Calculated properties

MgHfH4 (magnesium hafnium hydride) [R-3m, #166], spin-orbit: if heavy; the Boltzmann equation for a metal (r²SCAN, scaled by Ziman's formula, with PBEsol's spin-orbit correction); Ziman resistivity ρe-ph at T = 77 K (r²SCAN plus SOC correction, if any): 2.58 μΩ-cm
platinum ditelluride (PtTe2) [P-3m1, #164]; the Boltzmann equation for a metal (r²SCAN, scaled by Ziman's formula, with PBEsol's spin-orbit correction); Ziman resistivity ρe-ph at T = 77 K (r²SCAN plus SOC correction, if any): 7.35 μΩ-cm
Lu4SiAsSe2 [P2/m, #10], spin-orbit: if heavy; the Boltzmann equation for a metal (r²SCAN, scaled by Ziman's formula, with PBEsol's spin-orbit correction); Ziman resistivity ρe-ph at T = 77 K (r²SCAN plus SOC correction, if any): 2.97 μΩ-cm
Lu-Pd-Ag compound LuPd2Ag2 [Cmmm, #65], spin-orbit: if heavy; the Boltzmann equation for a metal (r²SCAN, scaled by Ziman's formula, with PBEsol's spin-orbit correction); Ziman resistivity ρe-ph at T = 77 K (r²SCAN plus SOC correction, if any): 1.31 μΩ-cm